DFT results

In₃BiTe₂ (space group I4/mmm)
functional: r2SCAN+rVV10
elongation of the Wulff shape: 1.1
flatness of the Wulff construction: 1
⟨γ⟩_Wulff: 0.44 J/m2
formation energy of a 5 nm nanoparticle: -0.165 eV atom⁻¹

Ga₇Rb₂Te (space group R3̄m)
functional: r2SCAN+rVV10
elongation of the Wulff shape: 1
flatness of the Wulff construction: 2.48
proportion of the equilibrium particle surface occupied by the dominant facet type: 58 %
⟨γ⟩_Wulff: 0.33 J/m2
formation energy of a 5 nm nanoparticle: -0.239 eV atom⁻¹
Wadell sphericity of the Wulff polyhedron: 0.77

Ba11Ga9C60 (space group Amm2)
functional: r2SCAN+rVV10
elongation of the Wulff shape: 1.09
flatness of the Wulff construction: 3.86
proportion of the equilibrium particle surface occupied by the dominant facet type: 58 %
⟨γ⟩_Wulff: 0.89 J/m2
formation energy of a 5 nm nanoparticle: 0.010 eV atom⁻¹

Sc6RuTe2 (space group P-62m)
functional: r2SCAN+rVV10
elongation of the Wulff shape: 1.51
flatness of the Wulff construction: 1
proportion of the equilibrium particle surface occupied by the dominant facet type: 61 %
⟨γ⟩_Wulff: 1.08 J/m2
formation energy of a 5 nm nanoparticle: -0.612 eV atom⁻¹
Wadell sphericity of the Wulff polyhedron: 0.92

In₅Pd₃RbCs₂ (space group P3̄m1)
functional: r2SCAN+rVV10
elongation of the Wulff shape: 1
flatness of the Wulff construction: 6.24
proportion of the equilibrium particle surface occupied by the dominant facet type: 77 %
⟨γ⟩_Wulff: 0.17 J/m2
formation energy of a 5 nm nanoparticle: -0.272 eV atom⁻¹

SnB₃O₆ (space group R3)
functional: r²SCAN
remark: with most of the surface rearranged
elongation of the Wulff shape: 1
flatness of the Wulff construction: 2.14

ordered Ge₀.₇₅Si₀.₂₅ (space group P4̄m2)
functional: r2SCAN+rVV10
elongation of the Wulff shape: 1.02
flatness of the Wulff construction: 1
proportion of the equilibrium particle surface occupied by the dominant facet type: 38 %
⟨γ⟩_Wulff: 1.36 J/m2
formation energy of a 5 nm nanoparticle: 0.238 eV atom⁻¹
Wadell sphericity of the Wulff polyhedron: 0.97

Zn₃HgSi₂₁P₃ (space group P3̄m1)
functional: r2SCAN+rVV10
elongation of the Wulff shape: 1
proportion of the equilibrium particle surface occupied by the dominant facet type: 72 %
⟨γ⟩_Wulff: 0.64 J/m2

LaKF₄ (space group Pnma)
functional: r²SCAN
elongation of the Wulff shape: 1
flatness of the Wulff construction: 1.23
proportion of the equilibrium particle surface occupied by the dominant facet type: 27 %
⟨γ⟩_Wulff: 0.50 J/m2
formation energy of a 5 nm nanoparticle: -3.961 eV atom⁻¹
Wadell sphericity of the Wulff polyhedron: 0.93

ScTe (space group P6₃/mmc)
functional: r2SCAN+rVV10
elongation of the Wulff shape: 1.18
flatness of the Wulff construction: 1
proportion of the equilibrium particle surface occupied by the dominant facet type: 54 %
⟨γ⟩_Wulff: 0.79 J/m2
formation energy of a 5 nm nanoparticle: -1.187 eV atom⁻¹
Wadell sphericity of the Wulff polyhedron: 0.93

La4Zn3O9 (space group Pnma)
functional: r²SCAN
elongation of the Wulff shape: 1.05
flatness of the Wulff construction: 1.06
proportion of the equilibrium particle surface occupied by the dominant facet type: 28 %
⟨γ⟩_Wulff: 1.05 J/m2
formation energy of a 5 nm nanoparticle: -2.743 eV atom⁻¹
Wadell sphericity of the Wulff polyhedron: 0.94

InSe₂ (space group C2/m)
functional: r2SCAN+rVV10
elongation of the Wulff shape: 1.23
flatness of the Wulff construction: 2.68
proportion of the equilibrium particle surface occupied by the dominant facet type: 57 %
⟨γ⟩_Wulff: 0.27 J/m2
formation energy of a 5 nm nanoparticle: -0.441 eV atom⁻¹
Wadell sphericity of the Wulff polyhedron: 0.73